DFT results

Calculations on Co2FeZn intermetallic (P4/mmm, #123) with r²SCAN+rVV10 yield a net magnetization of 1.53 μB per atom.
With HSE03+SOC, we obtain for TaNb3As2P2 (Cm, #8) a calculated bandgap of 0.00 eV.
Calculations on Hf3ScTi4P4 (I4mm) with r2SCAN yield a cell length a of 5.175 Å, a unit cell dimension c of 14.42 Å, a D_calc of 7.701 g/cm^3 and a mean nearest-neighbor separation of 2.627 Å.
Calculations on MgPtCu4 intermetallic (F-43m, #216) with r2SCAN yield a cell length a of 6.795 Å, a D_calc of 10.03 g/cm^3 and a mean nearest-neighbor separation of 2.539 Å.
Calculations on NbNi (P4/mmm) (on the lattice of VNi) with LDA yield a min. optical phonon freq. at Γ (imag. as negative) of 244.7 cm^-1.
With HSE06, we obtain for ZrSe (Cmcm) an electronic DOS in a window of about ±0.4 eV centered on the Fermi energy of 0.271 states/eV per atom.
With HSE06, we obtain for CaC2-type barium dioxide (ε_[110] = +1.5%, uniaxial) a cell length a of 3.824 Å, a D_calc of 5.624 g/cm^3, a mean nearest-neighbor separation of 1.874 Å, a minimum first-shell distance around O of 1.468 Å, a longest O–neighbour distance in the first coordination sphere of 1.468 Å and an average lateral strain of -0.358 %. Experiment gives unstrained BaO2 (C11, tetragonal, I4/mmm) a = 3.816, c = 6.851 Å. Experiment gives unstrained BaO2 (tetragonal, I4/mmm) a density of 5.43 g/cm³.
With BEEF-vdW, we obtain for Pd2CuSn4 intermetallic (R-3m, #166) (at p = 2 GPa) a V/N of 21.6 Å3/atom.